formula; system; method; remark; ε(+2/+1) − E_VBM(β-Ga2O3) [eV]
an O vacancy with 2 N in place of 2 O beside it near the interface of amorphous Al2O3 on β-Ga2O3(-201); 1.1 Å into the amorphous Al2O3 from interface 1; TASK; "one site in one model; a metastable level in HSE06; involves a charge at which two N have bonded as N2 or its anion; the defect moves or rebonds away from this site; includes a wider rearrangement of the stack; the same calculation in HSE06 missed its lab check"; 2.13